First-principles data

wurtzite AlN in P63mc, Be on Al's site next to Si on Al's site, charge +1, Cs symmetry | r²SCAN | average Be–N bond length over 2 bonds to the defect Be: 1.703 Å | average Si–N bond length over 4 bonds to the defect Si: 1.779 Å | total spin magnetic moment: 1 Bohr magnetons